With r2SCAN+rVV10, we obtain for BaGa₂SiSe₆ (P1) a net spin moment of 0.00 Bohr magnetons per atom.

Calculations on Cu₈Al₁₅SbO₃₂ (C2/m) with r2SCAN+U yield a net spin moment of 0.00 Bohr magnetons per atom.

Calculations on ZrVO4 (P2/c) with r2SCAN+U+rVV10 yield a net spin moment of 0.00 Bohr magnetons per atom.

Calculations on TmPd₆Si₄ (P6̄m2) with DFT (r2SCAN) (remark: 4f moments left out) yield a net spin moment of 0.00 Bohr magnetons per atom.

Calculations on La₄MgTi₃O₁₂ (P1̄) with DFT (r2SCAN) yield a net spin moment of 0.10 Bohr magnetons per atom.

Calculations on Sr₃CuAg₂ (Pnma) with r2SCAN+rVV10 yield a net spin moment of 0.00 Bohr magnetons per atom.

With HSE06+D3, we obtain for PrCdAsO (P4/nmm) (remark: 4f moments left out) a net spin moment of 0.00 Bohr magnetons per atom.

Calculations on CsScO₂ (Fd3̄m) with DFT (r2SCAN) yield a net spin moment of 0.00 Bohr magnetons per atom.

Calculations on L-SbOF with DFT (r2SCAN) yield a net spin moment of 0.00 Bohr magnetons per atom.

Calculations on Hf₂MoPd (Fm3̄m) with DFT (r2SCAN) yield a net spin moment of 0.00 Bohr magnetons per atom.

With hybrid DFT (HSE06), we obtain for SnSi₅₃ (F4̄3m) a net spin moment of 0.00 Bohr magnetons per atom.

Calculations on Hg(C₅H₃N₆)₂·2H₂O (P2₁/c) with r2SCAN+rVV10 yield a net spin moment of 0.00 Bohr magnetons per atom.

With DFT (r2SCAN), we obtain for Y2ZrO5 (Cmc21) a net spin moment of 0.00 Bohr magnetons per atom.

Calculations on Li₃GaF₆ (R3) with DFT (r2SCAN) yield a net spin moment of 0.00 Bohr magnetons per atom.

Calculations on CsTl3Bi2 (Cmmm) with r2SCAN+rVV10 yield a net spin moment of 0.00 Bohr magnetons per atom.

Calculations on MnFeCo6 (Amm2) with r2SCAN+rVV10 yield a net spin moment of 2.22 Bohr magnetons per atom.

Calculations on Li₃MgPd₂ (Pmm2) with r2SCAN+rVV10 yield a net spin moment of 0.00 Bohr magnetons per atom.

Calculations on MgBe₁₅Te₈S₈ (C2) with r2SCANh yield a net spin moment of 0.00 Bohr magnetons per atom.

With DFT (r2SCAN), we obtain for LaScNiP₂ (P6₃mc) a net spin moment of 0.00 Bohr magnetons per atom.

With DFT (r2SCAN), we obtain for La₂MoO₆ (I4₁/acd) a net spin moment of 0.00 Bohr magnetons per atom.

Calculations on WSeS (P3̄m1) with r2SCAN+D4 yield a net spin moment of 0.00 Bohr magnetons per atom.

With optB86b-vdW, we obtain for NaZr₃Te₆ (P3̄1m) a net spin moment of 0.00 Bohr magnetons per atom.

With DFT (r2SCAN), we obtain for Sr₅V₃O₁₃ (P6₃/m) a net spin moment of 0.00 Bohr magnetons per atom.

With r2SCANh, we obtain for TiSn₁₅O₃₂ (Fmmm) a net spin moment of 0.00 Bohr magnetons per atom.

Calculations on (NS₂)(AsF₆) (C2/m) with rev-vdW-DF2 yield a net spin moment of 0.00 Bohr magnetons per atom.

Calculations on Ta₆Nb₅Rh (Immm) with DFT (r2SCAN) yield a net spin moment of 0.00 Bohr magnetons per atom.

With DFT (r2SCAN), we obtain for Hf₅Al₂C₃ (R3̄m) a net spin moment of 0.00 Bohr magnetons per atom.

Calculations on Fe3Ga2Ge4 (Cmcm) with DFT (r2SCAN) yield a net spin moment of 0.00 Bohr magnetons per atom.

Calculations on Mg₁₅ZnNb₃₂O₉₆ (C2) with DFT (r2SCAN) yield a net spin moment of 0.00 Bohr magnetons per atom.

Calculations on Cs₁₆Ag₈Sc₇InBr₄₈ (Fm3̄m) with HSEsol yield a net spin moment of 0.00 Bohr magnetons per atom.

Calculations on Ti₃C₂ (C2/m) with DFT (r2SCAN) yield a net spin moment of 0.00 Bohr magnetons per atom.

Calculations on Ba₂FeUO₆ (I4/mmm) with r2SCAN+U yield a net spin moment of 0.00 Bohr magnetons per atom.